DFT results

Crystal  Symmetry  System  Method  Mean atomic volume [Å³ per atom]
cubic Cs₂RbInF₆  #225  -4.5% uniaxial strain along [111]  PET-OMat-S (machine-learned potential)  22.1
hexagonal ScCd₂  #191  at 3 GPa  SevenNet-0 (machine-learned potential)  21.3